Computed values

crystal; case; functional; avg. Bader partial charge prior to modification, surface Ir binding 1 added N [e]; ⟨q_Bader⟩ after modification, surface Ir coordinated by 1 added N [e]; average initial length of the Ir–Ir back bonds left unbroken by the modification, for surface Ir atoms that bond to 1 added N [Å]; average backbond length to Ir after the modification for surface Ir bound to 1 of the added N (intact backbonds only) [Å]
initially unpassivated iridium (111) surface with nitrogen adsorbed to an areal density of 1.3 atoms/nm²; surface unit cell of 0.76 nm²; r2SCAN+rVV10; -0.07; 0.21; 2.699; 2.744